DFT (r2SCAN) run on Y3ScO6 in Ia-3, (111) surface, ending in 3 O over 3 O and 3 O, from the bulk band edges finished: ionisation energy = 6.18 eV